According to r2SCAN, an O atom (bonded to 1 In, 1 Ga and 2 Zn; 3.50 Å from the defect) at an O vacancy holding one H (charge -1; as H on metal; the missing O was bonded to 1 Ga and 3 Zn; nearest metals Zn at 1.8 Å, Zn at 1.9 Å, Zn at 2.0 Å, Ga at 3.0 Å and In at 3.3 Å) in InGaZnO4 in the amorphous state (remark: such values missed their lab check; a learned potential made the glass; it may ionize in a larger cell; metals trap two of the electrons, and in HSE06 such forms are almost never as stable as charge +1) has a ¹⁷O NMR quadrupolar coupling parameter C_Q of -2.27 MHz and an EFG asymmetry parameter η of 0.86.